Calculated properties

LiSc3Br8 (R-3m), lithium diffusion via vacancies, path: the easiest
functional: r2SCAN+rVV10 on a learned potential's paths
migration energy for hops restricted to the diffusing species' own sites: 0.61 eV

(100) RbF·H2O surface (Pnma), Rb termination above F, from the bulk band edges
functional: HSE06
IP: 6.69 eV

(010) C-type iron(III) metaphosphate surface, FeO termination above O
functional: r2SCAN+U
local magnetic moment of the topmost Fe atoms: 3.52 μB

(101) EuAu2Si2 surface (I4/mmm), Au termination above Si and, on the other side, Eu termination above Au
functional: r2SCAN
mean E_surf: 1.09 J m-2
half the trace of the mean surface stress tensor (tensile positive): 1.2 N/m

(010) NbVO4 surface (C2/m), a half-occupied layer of NbVO4 termination above NbVO4
functional: r2SCAN+U
local magnetic moment of the topmost V atoms: 1.44 μB

(110) half-Heusler ScRhTe surface, ScRhTe termination above ScRhTe
functional: r2SCAN
energy separation of unfilled surface states below the conduction-band bottom: 0.49 eV
mean tensile surface stress (τ_11 + τ_22)/2: 1.1 N/m

Mg2HgCdSe4 (I-42m), V(Cd) defect
functional: r2SCAN+rVV10 with HSE06 band edges
remark: further charges may be stable
(2+/0) defect level above the top of the valence band: 0.48 eV
(2+/0) defect level below the bottom of the conduction band: 1.50 eV
(−/2−) defect level above the top of the valence band: 1.17 eV
(−/2−) defect level below the bottom of the conduction band: 0.81 eV

Pt2CuZn (I4/mmm), (001) surface, ending in half a plane of CuZn over 2 Pt
functional: r2SCAN
workfunction: 4.31 eV